| crystal | space group | system | functional | remark | result |
|---|---|---|---|---|---|
| Ag3In | P-3m1, no. 164 | - | DFT (LDA) | doubtful | DOS near E_F (about ±0.4 eV) 0.289 states/eV per atom |
| SbAs | C2/m, no. 12 | - | rev-vdW-DF2 | - | DOS near E_F (about ±0.4 eV) 0.174 states/eV per atom |
| Pt6TaGeSi | P-6 | - | DFT-r2SCAN | - | DOS near E_F (about ±0.4 eV) 0.335 states/eV per atom |
| ordered Zr0.5Ti0.5Si | P2_1/m, no. 11 | neutral V_Zr, simulation box of 32 atoms | DFT-PBEsol | - | DOS near E_F (about ±0.4 eV) 0.454 states/eV per atom |
| MnFe2Co | P4mm, no. 99 | Ti_Mn, 12.5% Ti doping | DFT-PBEsol | - | DOS near E_F (about ±0.4 eV) 0.902 states/eV per atom; electron spin polarization in an energy window around E_F 31.73 %; net spin magnetisation per cell 60.02 Bohr magnetons; largest atomic spin magnetic moment 2.602 Bohr magnetons |
| HfNbW2C3 | R3m, no. 160 | Ti_Nb, site fraction 1/4 | DFT-PBE | - | DOS near E_F (about ±0.4 eV) 0.304 states/eV per atom |
| ordered W0.5Mo0.5Al5 | P312, no. 149 | - | DFT-r2SCAN | - | DOS near E_F (about ±0.4 eV) 0.185 states/eV per atom |
| WMoGeSi3 | Amm2 | neutral Ge vacancy, 36-atom cell | DFT-PBE | - | DOS near E_F (about ±0.4 eV) 0.305 states/eV per atom |
| theta-Al2Cu | - | - | PBE+D3 | - | DOS near E_F (about ±0.4 eV) 0.349 states/eV per atom |
| NbWO4 | P-6m2 | Bi substituting for Nb, 1 in 4 | vdW-DF-cx | - | DOS near E_F (about ±0.4 eV) 0.072 states/eV per atom |
| NbMo3Se8 | Pmm2 | Te substituting for Se (site 3 of 4), 1 in 16 | GFN1-xTB (tight binding) | - | DOS near E_F (about ±0.4 eV) 0.320 states/eV per atom |
| FeNi2B3 | C2/m, no. 12 | - | DFT (LDA) | - | DOS near E_F (about ±0.4 eV) 0.474 states/eV per atom; electron spin polarization in an energy window around E_F -20.04 %; largest atomic spin magnetic moment 0.803 Bohr magnetons |